## bixbyite In2O3 (Ia-3), Ru on In's site, charge +1, spin 1, on the In site with 6 O at a mean 2.18 Å, about Ci symmetry, nucleus: In with 6 O at 2.13 to 2.25 Å, 3.35 Å from the atom with the most spin, mean of 2 alike
r2SCAN on HSE06 geometries results
quadrupole coupling eQVzz/h of ¹¹⁵In: 132 MHz
net spin on the atom (in its Voronoi cell): -0.001 electrons